Computed values

## (-111)-oriented monoclinic HfO2 after surface hydroxylation (2.3 × 10¹⁴ terminal and 2.3 × 10¹⁴ bridging OH groups/cm²), surface Hf atom (bonded to 6 O, and to Cl of the adsorbate; 1.6 Å below the adsorbate-free surface's top heavy atom; one of 2 alike) beside intact adsorbed AlMeCl2, adsorption density 0.76 nm⁻²
HSE06 ΔSCF on r²SCAN+rVV10 geometries results
remark: its lab check passed, but had no case like this; its calibration, in a metal, may not carry over; a bond of the surface opens; less sure for a transition metal in a compound
Hf 4f7/2 core-level binding energy (CLBE, from the surface's pre-adsorption vacuum level, aligned to one measured peak): 21.49 eV